Computed values

Within r2SCAN on r2SCAN+rVV10 geometries, the reaction Si-H + NH3 → Si-NH2 + H2 of one molecule with one Si-H bond in hydrogenated a-SiCN containing 21 atom % H (Si46N32C26H28 supercell) (at one 1.49 Å bond picked for a low product, with the attacked Si bonded to 1 H, 2 N and 1 C, and the leaving H to 1 Si) (remark: the same calculation in r2SCAN+rVV10 missed its lab check on reaction energies; the glass is a bond-switching model; this glass's gap and easiest reactions may be those of defects) is found to have an energy change on reaction (starting from the free gas and the empty glass, by-product lost to the gas phase, negative if energetically favoured) of -0.63 eV. Within r2SCAN+rVV10//rev-vdW-DF2, the fragmentation of surface-bound [Al(N(CH3)2)2(acac)] into Al(N(CH3)2)2 and acac adsorbates on the aluminum/scandium-terminated (111) facet of Al3Sc (acac: acetylacetonate) (remark: this method puts whole depositions too far uphill) is found to have a ΔE_rxn (species adsorbed separately) of 0.10 eV. The reaction [C6H5N]H* + MoCl5 → [C6H5N]MoCl4* + HCl at a full inhibitor layer of aniline (bound by aniline + OH* → C6H6N* + H2O; 3.6 per nm²) on native oxide of Co metal (wurtzite CoO(0001) model, 5.7 bridging OH groups per nm²) (lateral cell area: 1.40 nm²) was studied in HSE06-D3(BJ)//r2SCAN+rVV10 (remark: not checked against measurements; the separated products may be too high), where its reaction energy from the separated reactants to the separated products equals -0.13 eV. Within optB88-vdW//rev-vdW-DF2, CCHCHCHCCHC* → CHCCHCHCHC* + C* on Rh(211) (remark: not checked against measurements) is found to have a ΔE_rxn (species adsorbed separately) of -0.39 eV. formation of cyclo[C(CC)CCCCHCH]* and H* from cyclo[C(CC)CCHCCHCH]* on the Ru(10-11) facet was studied in optB88-vdW//rev-vdW-DF2 (remark: not checked against measurements), where its ΔE_rxn (species adsorbed separately) equals 0.34 eV. Within optB88-vdW//rev-vdW-DF2, dissociation of adsorbed SiHCH3 into adsorbed SiCH3 and an adsorbed H atom on Si-terminated IrSi(011) (axes b < a < c) (remark: not checked against measurements) is found to have a ΔE_rxn (species adsorbed separately) of 0.10 eV. Within rev-vdW-DF2, the TiHBr3* → TiBr3* + H* step on the Al-terminated γ-TiAl(110) slab (remark: this method puts whole depositions too far uphill) is found to have a ΔE_rxn (species adsorbed separately) of -0.05 eV. Within rev-vdW-DF2, the reaction Ir(CH3CH(CH2)CH3)F5* → Ir(CH3C(CH2)CH3)F5* + H* on Al/Ir-terminated IrAl(110) (remark: this method puts whole depositions too far uphill; a bond is so stretched that an adsorbate may be little more than its pieces) is found to have a ΔE_rxn (species adsorbed separately) of -0.14 eV. Within rev-vdW-DF2, Ta(NH3)I2* → Ta(NH2)I2* + H* on the N-terminated ε-TaN(10-11) surface (remark: this method puts whole depositions too far uphill) is found to have a ΔE_rxn (species adsorbed separately) of -1.04 eV. the reaction Ti(Cp)* → Ti(cyclo[CCHCHCHCH])* + H* on Si-terminated C49-TiSi2(021) (axes a < c < b) was studied in RPBE//rev-vdW-DF2 (remark: this method puts whole depositions too far uphill), where its ΔE_rxn (species adsorbed separately) equals 0.70 eV. Within r2SCAN+rVV10//rev-vdW-DF2, the conversion of adsorbed Al(C2H5)2 and adsorbed CuCl into adsorbed Al(C2H5)2Cl and adsorbed Cu on Al-terminated θ-CuAl2(001) (remark: this method puts whole depositions too far uphill; the surface itself rearranges) is found to have a ΔE_rxn (species adsorbed separately) of -0.36 eV. the bond scission of adsorbed COOH that gives CO2* and H* on tungsten (110) was studied in optB88-vdW//rev-vdW-DF2 (remark: not checked against measurements), where its ΔE_rxn (species adsorbed separately) equals -0.84 eV. Within RPBE//r2SCAN+rVV10, the etch step *NbF3 + *F → NbF4(g) (the Nb is an adatom, and takes F from the terrace) on Nb(110) with 0.8 F per nm² on its terrace (1.23 nm² cell) (remark: not checked against measurements; the open-shell product is less sure) is found to have a net reaction energy after product desorption of 1.95 eV, a ΔE_des of the gaseous product of 1.52 eV and a product desorption energy from the most stable adsorption geometry found of 2.12 eV. Within r2SCAN+rVV10, the etch step *InF2 + HF(g) → *InF2-F + H (on 1 As) (HF splitting its H-F bond; once the site has reacted with 2 HF) on pristine In0.5Ga0.5As(110) surface (lateral cell area of 1.46 nm²) (remark: not checked against measurements; the alloy is an ordered stand-in) is found to have an energy of the product relative to the separated reactants of -0.80 eV. The reaction N-H* + Ru(PhEt)(Et-chd) → N-Ru(Et-chd)(PhEt·H)* (Ru(PhEt)(Et-chd) = (1-ethyl-1,4-cyclohexadiene)(ethylbenzene)ruthenium) at a full inhibitor layer of acetic acid (bound by AcOH + NH2* → C2H3O2* + NH3; 4.3 per nm²), less one molecule per cell, on amorphous Si3N4 with 4.3 NH2 and 4.3 NH per nm² (1.16 nm² cell) was studied in HSE06-D3(BJ)//r2SCAN+rVV10 (remark: not checked against measurements; its edge-sharing tetrahedra may be unusually reactive; one patch of a glass that a learned potential made; the slab has a lower form), where its reaction energy to the adsorbed products, relative to the separated reactants equals 1.13 eV. the surface reaction CH3N(CH3)CH2C(CH3)O* + O* ⟶ CH3N(CH3)CH2C(CH2)O* + OH* on the Cu(111) slab was studied in RPBE//rev-vdW-DF2 (remark: not checked against measurements), where its ΔE_rxn (species adsorbed separately) equals 0.10 eV. Within r2SCAN+rVV10//rev-vdW-DF2, the surface reaction N2H4* + I* ⟶ NH2NH* + HI* on the Mo(110) slab (remark: not checked against measurements) is found to have a ΔE_rxn (species adsorbed separately) of 1.33 eV. the formation of MoONCl* and Cl* from MoONCl2* on the Mo/N-terminated β-Mo2N(001) slab was studied in rev-vdW-DF2 (remark: this method puts whole depositions too far uphill), where its ΔE_rxn (species adsorbed separately) equals 0.00 eV. The etch step *PtCl3 + *Cl → PtCl4(g) (the Pt is an adatom, and takes Cl from the terrace) on Pt(111) + 0.9 Cl nm⁻² (terrace) (lateral cell area of 1.07 nm²) was studied in rev-vdW-DF2//r2SCAN+rVV10 (remark: not checked against measurements; its electronic state is in doubt), where its reaction energy to the adsorbed products, before desorption equals 0.03 eV and its reaction energy to the adsorbed product in its most stable configuration found equals -0.04 eV. Within r2SCAN+rVV10//rev-vdW-DF2, RhCl(PF3)2* dissociation to Rh(PF3)2* + Cl* on Si-terminated RhSi(011), a MnP-type structure indexed with b < a < c (remark: this method puts whole depositions too far uphill) is found to have a ΔE_rxn (species adsorbed separately) of -0.59 eV. Within rev-vdW-DF2//r2SCAN+rVV10, the reaction OH* + CF3COOH → O2CCF3* + H2O on amorphous Al2O3 with 7.2×10¹⁴ OH/cm² (lateral cell area: 1.11 nm²) (remark: not checked against measurements; one patch of a glass that a learned potential made; the slab has a lower form) is found to have a reaction energy to the adsorbed products, relative to the separated reactants of -1.18 eV, a reaction energy from the separated reactants to the separated products of 0.14 eV and an energy required to desorb the gaseous product of 1.32 eV. Within r2SCAN+rVV10//rev-vdW-DF2, the surface reaction WO2Cl2* + SiI3* ⟶ WO2Cl* + SiClI3* on the Si-terminated tetragonal WSi2(112) slab (remark: this method puts whole depositions too far uphill; an adsorbate has partly split) is found to have a ΔE_rxn (species adsorbed separately) of 0.48 eV. the reaction cyclo[C(CH2CH3)(Si)CHCHCHCH]* → (EtCp)* + Si* on Si-terminated NiSi2(111) was studied in rev-vdW-DF2 (remark: not checked against measurements), where its ΔE_rxn (species adsorbed separately) equals -0.29 eV. Within RPBE//rev-vdW-DF2, Al(CH3CH(CH2)CH3)Br_ads → Al(CH3CH(CH2)CH3)_ads + Br_ads on Al3Ti(110) (Al termination) (remark: this method puts whole depositions too far uphill) is found to have a ΔE_rxn (species adsorbed separately) of 0.12 eV.